Calculations on NiTaTiGe5 (P4/mmm) with HSE12 yield a lowest zone-centre optic mode frequency (negative when imaginary) of -117.4 cm-1. With PET-OMat-S (machine-learned potential), we obtain for CuAlTe2 (P42/m) a lowest zone-centre optic mode frequency (negative when imaginary) of 33.70 cm-1.